Q: What does r2SCAN give for FeO (P$\bar{1}$, #2)?
A: The ΔH$_f$ is -1.26 eV/atom.
In the lab, FeO (wüstite, Fm-3m) shows a formation enthalpy of -1.41 eV/atom (298.15 K, actual composition about Fe0.95O).

Task: estimate the G0W0 with the Bethe-Salpeter equation (from r2SCAN) result for MgSiO$_3$ (P$\bar{1}$, #2).
Answer: computed optical bandgap at the G0W0/BSE level 7.14 eV, lowest direct exciton energy (G0W0+BSE) 7.17 eV and computed electron–hole binding energy counted in the optical gap E$_{opt}$ 0.70 eV
When MgSiO3 (enstatite, Pbca) is measured, the band gap is 8.8 eV (300 K, normal-incidence specular reflectance).

Q: What does PBEsol+DMFT at 600 K give for FeTi$_2$O$_2$(PO$_4$)$_2$ (P2$_1$/c, #14)?
A: The relative spectral weight of the magnetic ions at the poorer edge of that gap is 1 %.

Q: What does r2SCAN+U give for Sr$_2$ZnTeO$_6$ (I4/m, #87)?
A: The density is 6.14 g/cm3.